compound & system & method & remark & ¹⁷O QCC (C_Q) [MHz] \\
\hline
non-crystalline In–Ga–Zn oxide with [In]:[Ga]:[Zn] = 2:1:2 & O atom (bonded to 1 In, 1 Ga and 2 Zn; 2.95 Å from the defect) at an O vacancy holding two H (charge 0; as two H on metals; the missing O was bonded to 3 In and 1 Zn; nearest metals In at 2.0 Å, Zn at 2.1 Å, In at 2.2 Å, In at 2.3 Å and Zn at 3.6 Å) & HSE06 on r2SCAN geometries & such values missed their lab check; a learned potential made the glass & -2.68 \\